SnC₁₄Si (No. 160) was studied in GFN1-xTB (tight binding), where its density of states within about 0.4 eV of the Fermi level equals 0.161 states/eV per atom.

Within DFT (PBEsol), Sr3Sc2O7 (I4/mmm) (+1.5% biaxial strain in the (001) plane, other dimensions held) is found to have a density of states within about 0.4 eV of the Fermi level of 0.918 states/eV per atom, an energy relative to the unstrained cell of 4.927 meV/atom and a mean in-plane stress, positive in tension of 3.813 GPa.

Within r2SCAN meta-GGA, Cu₂HgGeSe₃Te (No. 8) is found to have a density of states within about 0.4 eV of the Fermi level of 0.125 states/eV per atom.

Within r2SCAN meta-GGA, Hf₄NbFe₅ (No. 123) (nonmagnetic calculation) is found to have a density of states within about 0.4 eV of the Fermi level of 0.750 states/eV per atom.

V₅Rh₆Ni (No. 71) was studied in r²SCAN+rVV10, where its density of states within about 0.4 eV of the Fermi level equals 0.913 states/eV per atom.

Pt₂NiAl₃ (No. 72) was studied in DFT (PBEsol), where its density of states within about 0.4 eV of the Fermi level equals 0.509 states/eV per atom and its energy relative to the P-4m2 order equals 11.95 meV/atom.

Y2ScZn6Al6 (Fmmm) (+2.4% uniaxial strain along [001]) was studied in r²SCAN+rVV10, where its density of states within about 0.4 eV of the Fermi level equals 0.273 states/eV per atom, its energy relative to the unstrained cell equals 3.941 meV/atom and its uniaxial stress, positive in tension equals 2.634 GPa.

Ba₂AgB₂S₆ (No. 12) was studied in vdW-DF2, where its density of states within about 0.4 eV of the Fermi level equals 0.164 states/eV per atom.

Within r2SCAN meta-GGA, W₂Ru₂Cu₃Ni (No. 65) is found to have a density of states within about 0.4 eV of the Fermi level of 0.703 states/eV per atom and an energy relative to the Fmmm order of -3.384 meV/atom.

Hg₂GeSiAs₄ (No. 1) was studied in r2SCAN meta-GGA, where its density of states within about 0.4 eV of the Fermi level equals 0.201 states/eV per atom.

Within SCAN, MoReS4 (P21/m) is found to have a density of states within about 0.4 eV of the Fermi level of 0.265 states/eV per atom.

Within DFT-LDA, Ba2SrY3Ag3Sn3 (Imm2) is found to have a density of states within about 0.4 eV of the Fermi level of 0.597 states/eV per atom.

In₄Sn₄SbAs₃ (No. 215) was studied in r²SCAN+rVV10 (remark: doubtful), where its density of states within about 0.4 eV of the Fermi level equals 0.332 states/eV per atom.

Within DFT (PBEsol), Cu₁₂Si₅ (No. 155) is found to have a density of states within about 0.4 eV of the Fermi level of 0.290 states/eV per atom.

Within r²SCAN+SOC, Hf₃TiRh₄Si₄ (No. 6) is found to have a density of states within about 0.4 eV of the Fermi level of 0.607 states/eV per atom.

CrPt₅ (No. 6) ([010] axis strained by +2.4%, remaining dimensions unchanged) was studied in DFT (PBEsol), where its density of states within about 0.4 eV of the Fermi level equals 1.262 states/eV per atom, its largest spin moment on one atom equals 2.574 μB, its energy relative to the unstrained cell equals 9.544 meV/atom and its uniaxial stress, positive in tension equals 8.254 GPa.

ZrAu₂ (No. 65) was studied in r2SCAN meta-GGA, where its density of states within about 0.4 eV of the Fermi level equals 0.573 states/eV per atom.

Co₆Pd₅Ni (No. 71) was studied in DFT (PBEsol) (remark: doubtful: it relaxed to a cell whose proportions differ from the given one's by over 8%), where its density of states within about 0.4 eV of the Fermi level equals 1.194 states/eV per atom, its spin polarisation near the Fermi level equals -73.17 % and its largest spin moment on one atom equals 1.873 μB.

Cr6AgSe8 (R-3) was studied in HSE06 hybrid DFT, where its density of states within about 0.4 eV of the Fermi level equals 0.301 states/eV per atom.

AgAuAl (No. 42) was studied in DFT-LDA, where its density of states within about 0.4 eV of the Fermi level equals 0.245 states/eV per atom.

Within DFT-LDA, Ruddlesden–Popper Sr₃V₂O₇ (No. 139) is found to have a density of states within about 0.4 eV of the Fermi level of 0.327 states/eV per atom and a largest spin moment on one atom of 0.000 μB.

Within revTPSS, Ta10Si6C (P-31m) is found to have a density of states within about 0.4 eV of the Fermi level of 0.417 states/eV per atom.

HfTaW6S12Se4 (Imm2) (at 2 GPa) was studied in rVV10, where its density of states within about 0.4 eV of the Fermi level equals 0.209 states/eV per atom.

Within MVS, Ca3W2N6 (I4/mmm) (-1% biaxial strain in the (001) plane) is found to have a density of states within about 0.4 eV of the Fermi level of 0.077 states/eV per atom.

BaCaZn₂Sn₂ (No. 44) was studied in r2SCAN meta-GGA, where its density of states within about 0.4 eV of the Fermi level equals 0.246 states/eV per atom.

NbMo₂SiC₄ (No. 156) (P3m1 atomic arrangement with 10% mixed pairs) was studied in DFT (PBEsol), where its density of states within about 0.4 eV of the Fermi level equals 0.523 states/eV per atom and its energy relative to the P3m1 order with 20% unlike pairs equals 11.58 meV/atom.

Within DFT-LDA, Ag₃Mn₃VSe₈ (No. 166) is found to have a density of states within about 0.4 eV of the Fermi level of 0.629 states/eV per atom, a spin polarisation near the Fermi level of 12.21 % and a largest spin moment on one atom of 3.353 μB.

Nb₂RuIrO₈ (No. 44) (biaxial ε_∥ = +1.5%, (001) plane) was studied in DFT (PBEsol), where its density of states within about 0.4 eV of the Fermi level equals 0.308 states/eV per atom, its spin polarisation near the Fermi level equals -20.79 %, its largest spin moment on one atom equals 0.545 μB, its energy relative to the unstrained cell equals 5.934 meV/atom and its mean in-plane stress, positive in tension equals 6.020 GPa.

Au₃Ge (No. 59) was studied in BEEF-vdW, where its density of states within about 0.4 eV of the Fermi level equals 0.271 states/eV per atom.

Within HSE03, Zr3NbMg2C2 (P-3m1) (P3m1 order with 0% unlike pairs) is found to have a density of states within about 0.4 eV of the Fermi level of 0.560 states/eV per atom.

Within optB88-vdW, Nb₆Pt₇ (No. 166) is found to have a density of states within about 0.4 eV of the Fermi level of 0.896 states/eV per atom.

Within DFT (PBEsol), Ca₃NbFe₂S₉ (No. 164) (cell parameters taken from Sr₃NbFe₂S₉) is found to have a density of states within about 0.4 eV of the Fermi level of 0.516 states/eV per atom, a spin polarisation near the Fermi level of -29.09 % and a largest spin moment on one atom of 2.503 μB.